First-principles data

1. MoMnAl2 [P4mm]: r²SCAN bulk resistivity times mean free path along the axis where the product is largest 46.3 ×10⁻¹⁶ Ω m²
2. Mo<sub>2</sub>V<sub>6</sub>Nb [No. 12]: r²SCAN bulk resistivity times mean free path along the axis where the product is largest 10.6 ×10⁻¹⁶ Ω m², transport spin polarization 10 %
3. GaRuY<sub>4</sub> [No. 15]: r²SCAN bulk resistivity times mean free path along the axis where the product is largest 39.0 ×10⁻¹⁶ Ω m², transport spin polarization -11 %
4. BaSrCu2 [P-6m2]: r2SCAN+rVV10 bulk resistivity times mean free path along the axis where the product is largest 29.3 ×10⁻¹⁶ Ω m²